r2SCAN with half a core hole run on a-InGaZnO (In:Ga:Zn = 1:4:1), O atom (neighbours Ga at 1.84 Å (which has 4 O), Ga at 1.88 Å (4 O), In at 2.15 Å (6 O)), no defects, quench #8, broadening = 1 eV, energy calibrated to expt. ZnO peak (remark: not checked against measurements; a learned potential made the glass) finished: σ_peak (O K-edge absorption, 1st of 2 peaks) = 0.98 Mb, maximum cross-section σ_max of O K-edge absorption peak 2 of 2 = 1.13 Mb
r2SCAN with half a core hole run on amorphous Ga-Zn oxide (Ga:Zn = 5:1), O atom (neighbours Ga at 1.79 Å (which has 4 O), Zn at 1.94 Å (5 O), Ga at 1.97 Å (6 O)), defect-free, quenched sample 3, 1 eV broadening, energy scale calibrated to ZnO's measured peak (remark: not checked against measurements; a learned potential made the glass) finished: σ_peak (O K-edge absorption, 1st of 4 peaks) = 1.12 Mb, maximum cross-section σ_max of O K-edge absorption peak 2 of 4 = 1.04 Mb, O K-edge XANES peak cross-section (peak 3 of 4) = 0.82 Mb, O K-edge XAS peak cross-section (peak 4 of 4) = 0.68 Mb
LAK with a full core hole on r2SCAN geometries run on amorphous oxide of In and Ga in the atomic ratio 1:2, O atom (neighbours Ga at 1.89 Å (which has 6 O), In at 2.06 Å (5 O), In at 2.11 Å (5 O)), no defects, quench #3, broadening = 1 eV, energy calibrated to expt. ZnO peak (remark: not checked against measurements; a learned potential made the glass) finished: σ_peak (O K-edge absorption, 1st of 3 peaks) = 0.91 Mb, maximum cross-section σ_max of O K-edge absorption peak 2 of 3 = 0.75 Mb, O K-edge XANES peak cross-section (peak 3 of 3) = 0.91 Mb
LAK with a full core hole on r2SCAN geometries run on amorphous In-Ga-Zn oxide (In:Ga:Zn = 4:1:1), O atom (neighbours In at 2.08 Å (which has 6 O), In at 2.08 Å (6 O), In at 2.13 Å (5 O)), defect-free, quenched sample 5, 1 eV broadening, energy scale calibrated to ZnO's measured peak (remark: not checked against measurements; a learned potential made the glass) finished: σ_peak (O K-edge absorption, 1st of 2 peaks) = 1.05 Mb, maximum cross-section σ_max of O K-edge absorption peak 2 of 2 = 0.78 Mb
LAK with a full core hole on r2SCAN geometries run on a-InGaZnO (In:Ga:Zn = 2:3:1), O atom (neighbours Ga at 1.88 Å (which has 4 O), In at 2.05 Å (5 O), In at 2.36 Å (7 O), In at 2.44 Å (6 O); 2.31 Å from the defect) at an O vacancy (charge +2; the missing O was bonded to 3 In and 1 Ga; nearest metals In at 2.4 Å, In at 2.4 Å, In at 2.5 Å, Ga at 2.6 Å and Ga at 2.6 Å), broadening of 1 eV, energy axis shifted so the ZnO peak matches experiment (remark: not checked against measurements; a learned potential made the glass; includes a lasting rearrangement of the glass) finished: σ_peak (O K-edge absorption, 1st of 4 peaks) = 1.17 Mb, maximum cross-section σ_max of O K-edge absorption peak 2 of 4 = 0.83 Mb, O K-edge XANES peak cross-section (peak 3 of 4) = 0.66 Mb, O K-edge XAS peak cross-section (peak 4 of 4) = 0.39 Mb
LAK with a full core hole on r2SCAN geometries run on amorphous oxide of In and Zn in the atomic ratio 1:5, O atom (neighbours Zn at 1.95 Å (which has 4 O), Zn at 1.96 Å (4 O), Zn at 1.98 Å (4 O), Zn at 2.04 Å (4 O)), no defects, quench #1, broadening = 1 eV, energy calibrated to expt. ZnO peak (remark: not checked against measurements; a learned potential made the glass) finished: σ_peak (O K-edge absorption, 1st of 2 peaks) = 1.19 Mb, maximum cross-section σ_max of O K-edge absorption peak 2 of 2 = 0.42 Mb
r2SCAN with a full core hole run on amorphous In-Zn oxide (In:Zn = 2:1), O atom (neighbours In at 2.12 Å (which has 5 O), In at 2.13 Å (5 O), In at 2.18 Å (5 O)), defect-free, quenched sample 5, 1 eV broadening, energy scale calibrated to ZnO's measured peak (remark: not checked against measurements; a learned potential made the glass) finished: σ_peak (O K-edge absorption, 1st of 2 peaks) = 1.09 Mb, maximum cross-section σ_max of O K-edge absorption peak 2 of 2 = 0.91 Mb
r2SCAN with a full core hole run on amorphous oxide of Ga and Zn in the atomic ratio 1:2, O atom (neighbours Ga at 1.77 Å (which has 3 O), Zn at 1.98 Å (4 O), Zn at 2.04 Å (4 O); 3.35 Å from the defect) at an O vacancy (charge +2; the missing O was bonded to 1 Ga and 2 Zn; nearest metals Zn at 1.7 Å, Ga at 2.6 Å, Zn at 3.1 Å, Zn at 3.2 Å and Ga at 3.3 Å), broadening of 1 eV, energy axis shifted so the ZnO peak matches experiment (remark: not checked against measurements; a learned potential made the glass) finished: σ_peak (O K-edge absorption, 1st of 5 peaks) = 0.51 Mb, maximum cross-section σ_max of O K-edge absorption peak 2 of 5 = 0.85 Mb, O K-edge XANES peak cross-section (peak 3 of 5) = 0.88 Mb, O K-edge XAS peak cross-section (peak 4 of 5) = 0.44 Mb, O K-edge XAS peak cross-section (peak 5 of 5) = 0.42 Mb